Simulation summary

Q: What does MACE-MPA-0 (machine-learned potential) give for Ta₆C in P3̄1m?
A: The E_form is -0.08 eV per atom.

Q: What does HSE06 give for Mn₂MoS₂Se₄ in P3m1 (remark: doubtful: it includes the strain energy of another functional's geometry)?
A: The E_form is -0.51 eV per atom.

Q: What does PET-OMat-S (machine-learned potential) give for Y₂Pt₄MgGa in P3̄m1?
A: The E_form is -1.04 eV per atom.

In experiments on USb (Fm-3m), the formation enthalpy is -138.5 kJ/mol (298.15 K, direct reaction calorimetry).
Task: estimate the HSE06 result for USb in Pm-3m.
Answer: E_form -0.79 eV per atom

Task: estimate the LDA result for Os₂Au₅Si in Pbam (remark: doubtful: it includes the strain energy of another functional's geometry).
Answer: E_form 0.33 eV per atom

Task: estimate the GGA-PBEsol result for ordered BeHg₀.₅Zn₀.₅S₂ in Cm.
Answer: E_form -0.70 eV per atom

Task: estimate the LDA result for Ba2PbS3 in P-3m1.
Answer: E_form -1.67 eV per atom

Task: estimate the r²SCAN result for TaRuCu₃Pt in Cm (Cm-type order, 42% pairs of dissimilar atoms).
Answer: E_form -0.08 eV per atom

Task: estimate the SevenNet-l3i5 (machine-learned potential) result for Ru₃Rh₄Co in Amm2.
Answer: E_form 0.10 eV per atom

Task: estimate the LAK result for ordered Ba₀.₅Ca₀.₅Mg₂Bi₂ in Cmmm (remark: doubtful: it includes the strain energy of another functional's geometry).
Answer: E_form -0.44 eV per atom

Q: What does r2SCAN+rVV10 give for Cd2Hg2Se3S in Pm (remark: doubtful: it includes the strain energy of another functional's geometry)?
A: The E_form is -0.46 eV per atom.

Q: What does r²SCAN give for CaPbAl₂O₅ in Cm (remark: doubtful: it includes the strain energy of another functional's geometry)?
A: The E_form is -2.80 eV per atom.